First-principles data

formula  system  method  remark  result
gas-phase reaction MoO2Br2 + SiH(OSiH3)3 → MoH(O)(OSi(OSiH3)3)Br2  second reactant: a molecular model of a hydride; surface modeled: silica  transition-state theory with Eckart tunneling on r2SCAN-D4//ωB97X-D3(BJ)  not checked against measurements  log₁₀[k∞(100 °C)/(cm³ molec⁻¹ s⁻¹)] -25.0; log₁₀[k∞(200 °C)/(cm³ molec⁻¹ s⁻¹)] -23.2; log₁₀[k∞(300 °C)/(cm³ molec⁻¹ s⁻¹)] -22.0; log₁₀[k∞(400 °C)/(cm³ molec⁻¹ s⁻¹)] -21.1
free-standing HfO2 slab (parent phase: polar orthorhombic Pca21, orientation: (101), cation layers: 8)  polarization along c, fluorine substituted for oxygen 2:1 on both surfaces, 2 O replaced per surface per 36 Å² cell  r2SCAN+rVV10  not checked against measurements; it may have no barrier to the lower form; only metastable  d_1,2 (cation layers numbered from the P+ surface) 1.828 Å; d_2,3 (cation layers numbered from the P+ surface) 1.811 Å; d_3,4 (cation layers numbered from the P+ surface) 1.814 Å; d_4,5 (cation layers numbered from the P+ surface) 1.869 Å; d_5,6 (cation layers numbered from the P+ surface) 1.807 Å; d_6,7 (cation layers numbered from the P+ surface) 1.891 Å
single F-for-O substitution in an amorphous oxide with cation composition In:Ga:Zn = 3:2:1  O position, pre-defect bond distances (Å): 1.91 (Ga), 2.17 (In), 2.21 (In), 2.24 (Zn)  DD-PBE0  a learned potential made the glass; not checked against measurements; one site in one model  incorporation energy of ½F2 into the O vacancy (initial charge 0, final charge +1, Fermi energy at the CBM, negative if exothermic) -4.57 eV; incorporation energy of ½F2 into the O vacancy (initial charge +2, final charge +1, Fermi energy at the CBM, negative if exothermic) -4.47 eV
CH3CH2CH3* on NiSi(010) (Ni/Si termination, cell with b < a < c)  -  rev-vdW-DF2  this method missed its lab check  adsorption energy (negative values indicate binding) -0.32 eV; formation energy referenced to gas-phase CH4 and H2 1.02 eV
Al(N(CH3)2)2Cl/RhAl(110) (Al/Rh termination)  -  rev-vdW-DF2  -  minimum bond length from adsorbed-species aluminum to surface rhodium 2.45 Å; shortest Al(adsorbate)–Al(surface) bond length 2.94 Å; minimum bond length from adsorbed-species nitrogen to surface aluminum 2.05 Å; internal Al-N bond length of the adsorbate 1.99 Å; maximum C-N bond length within the adsorbate 1.49 Å; internal Al-Cl bond length of the adsorbate 2.17 Å
silicon (Si)  defect pair of substitutional arsenic and an interstitial nitrogen atom, charge +1, spin 1/2, about C1 symmetry, nucleus: N with 3 Si at 1.74 to 1.79 Å, part of the defect, 1.74 Å from the atom with the most spin  DD-PBE0 on HSE06 geometries  this charge is never the stable one  isotropic part of the nitrogen-14 hyperfine tensor 6.67 MHz; nitrogen-14 anisotropic hyperfine parameter (A∥ − a)/2 0.94 MHz; ¹⁴N NQCC -2.34 MHz; net unpaired spin inside the atomic Voronoi polyhedron 0.020 electrons
gaseous Mo(O)Me  name: methyloxomolybdenum  r2SCAN-D4//ωB97X-D3(BJ)  not checked against measurements; a ground state's spin is unsure  adiabatic electron affinity (AEA) 0.87 eV; anion vertical detachment energy 0.85 eV
hydroxylated anatase TiO2(001) surface (4.7 terminal OH/nm²)  O atom (bonded to H and C, and to Ti of the surface) of intact adsorbed iPrOH, adsorption density 0.78 nm⁻²  PBEsol ΔSCF on r2SCAN+rVV10 geometries  not checked against measurements; the real surface's full reconstruction is left out  core-level O 1s binding-energy shift (relative to O bonded to H and C in gaseous iPrOH) 0.23 eV
α-Al2O3 (0001) (hydroxylated, bridging OH: 15.3 nm⁻²)  C atom (in C8H8O2Ru; bonded to H, 2 C and Ru; C-C 1.43 to 1.52 Å, C-Ru 2.25 Å; one of 2 alike) of the adsorbed product of the step Ru(chd)(CO)3 → Ru(chd)(CO)2* + CO (chd = 1,3-cyclohexadiene), adsorption density 0.73 nm⁻²  HSE06 ΔSCF on r2SCAN+rVV10 geometries  its lab check passed, but had no case like this; the product may have lower forms  carbon 1s ionisation energy referred to the adsorbate-free surface's vacuum level after calibration against a single measured line 288.52 eV
perovskite SrTiO3  (110) film clamped to the lattice of SrRuO3, space group Cc  r2SCAN+rVV10  not checked against measurements; its symmetry isn't settled  mean bond distance around Sr 2.745 Å; minimum Sr bond distance d_min 2.643 Å; effective number of nearest neighbors around Sr 11.6; max. Sr displacement from ideal site 0.06 Å; mean bond distance around Ti 1.950 Å; minimum Ti bond distance d_min 1.901 Å
free pair of neutral scandium and tungsten atoms  lowest-energy state found, with respect to the isolated atoms  scalar-relativistic MP2  not checked against measurements; lacks spin-orbit coupling, which matters here; less sure, as one determinant describes the pair poorly  energy relative to the separated atoms at R = 1.8 Å -0.849 eV; energy relative to the separated atoms at R = 2 Å -1.810 eV
gallium antimonide (GaSb)  carbon-on-antimony substitution, defect charge -1, concentration 1e20 cm⁻³, carrier-phonon scattering not included  PBEsol (partly with r2SCAN force constants) + T-matrix and Boltzmann transport  the same calculation in r2SCAN missed its lab check on dopants that give free carriers; the host's gap nearly or wholly closes in this functional  phonon thermal conductivity at 300 K with the defect's mass mismatch but unchanged force constants 22.4 W/mK